DFT results

Al/Sb co-substituted rutile TiO2 (1 Al and 1 Sb per 16 f.u., each replacing one Ti), lowest arrangement found, stress-free, space group Fmm2, the ideal rutile cell's axes a ≤ b, single domain at 0 K and fixed strain by DFT (PBEsol) (remark: the same calculation in r2SCAN+rVV10 missed its lab check; a very soft mode makes the permittivity uncertain along one axis; functionals disagree over twofold along one direction; the cell is polar, so this may be a frozen ferroelectric's response; undoped rutile TiO2 comes out much too soft) => mean static permittivity 442, static permittivity along a 328, static permittivity along b 328, static permittivity along c 670
amorphous InGaZnO4 of low density (5.24 g/cm³), 12 O atoms (those within 4 Å of the defect) at interstitial H (charge -1; as H on metal; nearest metals Ga at 1.6 Å, Zn at 2.4 Å, Zn at 2.4 Å, Zn at 2.8 Å and In at 3.0 Å) by DFT (r2SCAN) (remark: not checked against measurements; a learned potential made the glass; usually not the lowest form at this charge; without the cell's charged background, about 0.2 eV higher per unit of positive charge) => mean initial-state O 1s binding-energy shift (relative to the same atoms without the defect) -0.21 eV
Cu(100) with a top layer of composition Cu0.75Ta0.25 by r2SCAN+rVV10 (remark: the added element's arrangement is assumed) => d-band centre of top-layer Cu relative to the Fermi level -2.80 eV, d-band centre of top-layer Ta relative to the Fermi level 0.01 eV
silanol-terminated SiO2 (α-cristobalite, (101) face) with 4.9 single ≡Si–OH sites per nm², N atom (in C6H20HfN3O3Sn; bonded to 2 C, Sn and Hf) of the adsorbed product of the step Hf-O-H* + Sn(NMe2)4 → Hf-O-Sn(NMe2)3* + HNMe2 (earlier: HfCl4 binds at O-H and loses Cl as HCl, then H2O replaces the grafted group's Cl with OH, releasing HCl (three times)), surface concentration Γ = 0.61 nm⁻² by r2SCAN on r2SCAN+rVV10 geometries (remark: the product may have lower forms) => Bader charge of N (ground state) -1.27 e, Bader charge of N (with the core hole, counting its charge) -1.20 e, adsorbate's gain of Bader electrons with the core hole (which overstates the charge transfer) 0.12